We ran transition-state theory on r2SCAN+rVV10 on bis(tert-butylimido)bis(dimethylamido)molybdenum adsorbed on a full inhibitor layer of bis(dimethylamino)dimethylsilane (bound by SiMe2(NMe2)2 + H* → SiC4H12N* + C2H7N; 2.1 per nm²), less one molecule per cell, on amorphous SiO2 with 4.1 OH per 100 Å² of surface (1.45 nm² cell, gas at 10 Pa) (remark: not checked against measurements; one patch of a glass that a learned potential made; the reference layer relaxed to a lower form; the slab has a lower form; with estimated vibrations) and found that its log10 of the fractional coverage of physisorbed or chemisorbed intact molecules in equilibrium with the gas at 250 °C, not counting reactions is -8.2.
We ran ωB97M-V//r2SCAN+rVV10 on the ligand transfer O* + NbCl5 → O-NbCl4* + Cl*, which hands Cl to a top In atom (originally bonded to 5 O) on clean In2O3(111) surface of the bixbyite phase (1.78 nm² cell) (remark: not checked against measurements) and found that its adsorption energy of the unreacted molecule (negative = exothermic) is -3.08 eV.
We ran r2SCAN ΔSCF on HSE06 geometries on a Hf atom (bonded to 6 O at 1.98 to 2.16 Å; 1.9 Å into the amorphous HfO2 from the interface) in a stack of HfO2/Ga-terminated GaAs(001) (remark: atoms' shifts narrowly missed their lab check; one small model of the interface; the frozen core made Hf's shifts 21% too large in test molecules) and found that its Hf 4f core-electron binding energy shift (ΔCEBE), with the a-HfO2 interior average set to zero is -0.36 eV.
When an M-phase (P21/c) Hf0.5Zr0.5O2 (-101) film with 8 layers of metal ions and vacuum on both sides (Hf and Zr in alternate planes, with 2 H2O taken up on each face per 35 Å² cell) is calculated with r2SCAN+rVV10 (remark: not checked against measurements; sensitive to the arrangement of H; the k-mesh can miss a band edge), the E_vac − E_VBM averaged over both surfaces is 6.63 eV, the electron affinity referenced to the mean vacuum level of the two surfaces is 2.25 eV and the calculated bandgap (counting any surface states) is 4.4 eV.
When (dimethylamino)trimethylsilane adsorbed on Si-H/NH-terminated β-Si3N4(0001) (6.0 and 6.0 nm⁻², respectively) (1.50 nm² cell) is calculated with transition-state theory on rev-vdW-DF2//r2SCAN+rVV10 (remark: not checked against measurements), the decadic logarithm of the molecular desorption rate constant in s⁻¹ at 150 °C is 12.6.
When aqueous Si–N bond cleavage in Si(OH)3-NHSiH3 (Si3N4 cluster model) by H2O with the assistance of H2SO4 (3 further explicit waters, etchant at 1 mol/L, its parts already together, associative path) is calculated with B3LYP-D4/C-PCM (remark: this method missed its lab check; ωB97M-V's Si-N barriers are far below those from measured etch rates), the Gibbs free energy increase at 25 °C between the two points that define the ωB97M-V barrier is 37.0 kJ mol⁻¹.
When an In atom (bonded to 6 O at 2.11 to 2.27 Å) in amorphous InGaZnO4 quenched at 270 K/ps (defect-free, quenched sample 1) is calculated with r2SCAN with semicore states (remark: such values missed their lab check, which had only other elements; a learned potential made the glass), the ¹¹⁵In quadrupole coupling C_Q (eQV_zz/h) is 302 MHz.
We ran DD-PBE0 on HSE06 geometries on the Si_Ga–Va_Ga complex in monoclinic gallium(III) oxide (charge -1, spin 1/2, on the Ga site with 4 O at a mean 1.84 Å and the Ga site with 4 O at a mean 1.84 Å, about Cs symmetry, nucleus: Ga with 4 O at 1.84 Å, 4.24 Å from the atom with the most spin) (remark: this charge is never the stable one) and found that its CQ(⁶⁹Ga) is 18.1 MHz and its net unpaired spin inside the atomic Voronoi polyhedron is 0.004 electrons.
We ran PBEsol (partly with r2SCAN force constants) + T-matrix and Boltzmann transport on Nb on Sn's site in rutile SnO2 (P42/mnm) (charge +1, no free-carrier scattering, 1e20 defects/cm³) (remark: the same calculation in r2SCAN missed its lab check on dopants that give free carriers; the defect's scattering is probably a little low; the change in the bonds probably reaches beyond the atoms calculated) and found that its defect contribution to the mean phonon scattering rate at 1.5 THz is 0.45 ns⁻¹, its defect contribution to the mean phonon scattering rate at 2 THz is 8.9 ns⁻¹, its defect contribution to the mean phonon scattering rate at 3 THz is 31 ns⁻¹, its defect contribution to the mean phonon scattering rate at 4 THz is 22 ns⁻¹, its defect contribution to the mean phonon scattering rate at 6 THz is 33 ns⁻¹ and its defect contribution to the mean phonon scattering rate at 8 THz is 88 ns⁻¹.
We ran rev-vdW-DF2 on IrCl(CO)3 adsorbed on Al/Ir-terminated IrAl(110) (remark: some starts fell apart, so it may be short-lived) and found that its shortest Ir–Al bond length between adsorbate and surface is 2.59 angstrom, its shortest Ir-Ir bond length at the adsorbate/surface interface is 2.80 angstrom, its shortest C–Ir bond length between adsorbate and surface is 2.00 angstrom, its shortest C–Al bond length between adsorbate and surface is 2.38 angstrom, its shortest O–Al bond length between adsorbate and surface is 2.03 angstrom and its shortest Cl–Ir bond length between adsorbate and surface is 2.51 angstrom.
When Ru_i diffusion in polar orthorhombic hafnia (Pca2_1) (path: the lowest for long-range travel along one line, charge +1) is calculated with HSE06 (remark: a rival form or path lies close; not checked against measurements), the ΔVm (> 0 if the migration barrier rises under compression) is 3.6 Å3.
We ran B2GP-PLYP-D3(BJ)//ωB97X-D3(BJ) on dissociative electron attachment to gas-phase As(NH2) giving NH2⁻ and As (remark: not checked against measurements; a ground state's spin is unsure) and found that its thermochemical threshold at 0 K is 1.93 eV.
When 4-atom Co cluster on CH3-covered Si(111) with full coverage of one CH3 on each top-layer Si atom (lowest form found, unreacted with the surface) is calculated with rev-vdW-DF2 (remark: the same calculation in r2SCAN+rVV10 missed its lab check; may include a change of the surface itself; an atom lies within the surface; rests on an intact structure that is metastable against reacting with the surface; the flat form isn't level), the energy per atom relative to the bulk metal is 1.62 eV, the cohesive energy per atom of the adsorbed cluster, including its bonding to the surface, vs. free atoms (positive = bound) is 3.55 eV and the dissociation energy into adsorbed 2-atom and 2-atom clusters is -1.16 eV.
When a pair of Ti atoms, each substituting for Ru, in ruthenium (P6_3/mmc) (96-site supercell, 3.76 Å apart, on lattice sites 3.79 Å apart, sharing 4 host neighbours) is calculated with PBEsol on rescaled r2SCAN geometries (remark: the same calculation in r2SCAN missed its lab check on indium's pairs in Cu and Ag), the binding energy Eb (positive values indicate an attractive interaction) is -0.048 eV.
When SiCl4 adsorbed on amorphous Si2N2O with 1.7 NH2, 3.4 OH and 3.4 NH per nm² (coverage 0.85 per nm², intact) is calculated with r2SCAN+rVV10 (remark: one small patch, and a learned potential made the glass; the surface is metastable, as it has a lower form), the d_min(Cl_ads···H_surf), nonbonded is 2.72 angstrom and the largest Si-Cl bond length change upon adsorption is 0.014 angstrom.
We ran ωB97M-V//ωB97X-D3(BJ) on the gas-phase dissociative ionization e⁻ + Si(allyl)Cl3 → SiCl3⁺ + allyl + 2 e⁻ (remark: not checked against measurements) and found that its thermochemical threshold at 0 K is 11.12 eV.
We ran r2SCAN on Ir (Fm-3m) (under a constant hydrostatic pressure of 4 GPa, in tension along [100], other stresses relaxed, stress and strain counted from the hydrostatic state) and found that its lowest phonon frequency at 10% tensile strain (small-supercell wavevectors, translational modes excluded, negative if imaginary) is 1.52 THz.
We ran HSE06 ΔSCF on r2SCAN+rVV10 geometries on a Cl atom (bonded to Zr; accepting an H bond from N; one of 4 alike) of intact adsorbed ZrCl4 on AlN(0001), with NH2 on three in four of the top Al atoms and NH3 on the rest (coverage 1.00 per nm²) (remark: its lab check passed, but had no case like this; the slab has an unscreened polarization field; the slab's own field lowers the top's lines by roughly 0.55 eV against the substrate's) and found that its Cl 2p3/2 XPS binding energy referred to the vacuum level of the surface before adsorption and calibrated to a single measured peak is 201.48 eV.
We ran ωB97M-V//ωB97X-D3(BJ) on dissociative electron capture by gaseous MnCl(CO)3 to give Mn(CO)3⁻ and atomic chlorine (remark: not checked against measurements; the double hybrid and the other functionals disagree; a ground state's spin is unsure; spin-contaminated) and found that its thermochemical threshold at 0 K is 3.11 eV.
When *AlHI2 → *AlI2 + *H on the Al/Sc-terminated Al3Sc(111) facet is calculated with RPBE//rev-vdW-DF2 (remark: this method puts whole depositions too far uphill), the energy change of the surface reaction, each species adsorbed on its own is -0.18 eV.
We ran transition-state theory on RPBE//r2SCAN+rVV10 on the reaction Ge2H6(g) → GeH3* + GeH3* (dissociative adsorption) at the two atoms of one dimer (bare Ge and bare Ge) on Ge0.875Sn0.125(001)-(2×1) with H background coverage around the reaction site, fully strained to Ge (−1.9%) (2.56 nm² cell) (remark: r2SCAN+rVV10 missed its lab check on barriers; one random arrangement of the alloy) and found that its log10 of the reaction rate per free site in s⁻¹ from the gas at 1 Torr and 300 °C is -8.4, its log10 of the reaction rate per free site in s⁻¹ from the gas at 1 Torr and 400 °C is -7.0 and its log10 of the reaction rate per free site in s⁻¹ from the gas at 1 Torr and 500 °C is -5.9.
When Lu/Ta co-substituted Pca2₁ Hf0.5Zr0.5O2 (Lu on 3.12% of cation sites, Ta on 3.12% of cation sites) (stress-free, one quasi-random Hf15Zr15LuTaO64 cell) is calculated with PBEsol (remark: not checked against measurements), the a lattice parameter is 5.243 angstrom, the b-axis length is 5.035 angstrom and the cell length c is 5.058 angstrom.
We ran harmonic transition-state theory on rev-vdW-DF2 on the reaction MoO2Cl2* → MoOCl2* + O* on Mo(110) precovered with 10.7 O per nm² (1.12 nm² cell) (remark: this method missed its lab check on clean surfaces' barriers; the layer has a lower arrangement that the search missed; the barrier may be far too high, as the path may not begin at the reactant's lowest pose; the layer rearranges into a higher form than its reference, and a lower one may exist; may be too fast, as any rise to the separated fragments isn't counted) and found that its log10 of the probability of reaction per impinging gas molecule at 300 °C, provided the layer does not block it is 0.0.
We ran r2SCAN+rVV10 on the reaction O-H* + HfCl4 → O-HfCl3* + HCl at a full inhibitor layer of acetic acid (bound by AcOH + OH* → C2H3O2* + H2O; 3.4 per nm²), less one molecule per cell, on a-WO3 with 4.1 OH/nm² (W native oxide model) (1.46 nm² cell) (remark: not checked against measurements; a structure isn't fully relaxed; one patch of a glass that a learned potential made) and found that its barrier height measured from the adsorbed state is 0.92 eV.